DFT results

α-cristobalite SiO2(101) with 4.9 single silanols per nm², reaction O-Mo(NMe2)3* + H2O → O-Mo(NMe2)2(OH)* + HNMe2 (co-reactant's ligand exchange; following O-H* + Mo(NMe2)4 → O-Mo(NMe2)3* + HNMe2; the grafted Mo is bonded to one O of the surface), 1.63 nm² cell / transition-state theory on ωB97M-V//r2SCAN+rVV10 with a CCSD(T) cluster correction (remark: r2SCAN+rVV10 missed its lab check on barriers; a lower path may exist; the products lie above the transition state) / log10 k_ads→TS (k in s⁻¹) at 300 °C 9.9 / log10 k_ads→TS (k in s⁻¹) at 400 °C 10.1
Si(111), with one H on each top Si atom, etch step (*Si)GeH2(OH) → *SiH + GeH(OH)(g) (GeH(OH) leaving), 1.15 nm² cell / transition-state theory on rev-vdW-DF2//r2SCAN+rVV10 (remark: r2SCAN+rVV10 missed its lab check on barriers) / log10 of the barrier-crossing rate constant in s⁻¹ at 25 °C -9.1 / log10 of the barrier-crossing rate constant in s⁻¹ at 250 °C 0.3 / log10 of the barrier-crossing rate constant in s⁻¹ at 600 °C 5.4
clean Si(001)-(2×1) surface, reaction AsH3(g) → AsH2* + H* (dissociative adsorption; AsH2 goes to the Si atom and H to the Ge atom) at the two atoms of one dimer (bare Si and bare Ge), 2.36 nm² slab cell / transition-state theory on r2SCAN+rVV10 (remark: this method missed its lab check on barriers) / log10 k_ads→TS (k in s⁻¹) at 800 °C 9.6 / log10 k_ads→TS (k in s⁻¹) at 1000 °C 10.1